{"compound": "lutetium scandate", "space_group": "P3m1", "system": "Ti incorporated on the Sc sublattice (Ti_Sc), 1/6 substitution", "method": "DFT (LDA)", "substitution energy [eV]": 2.38}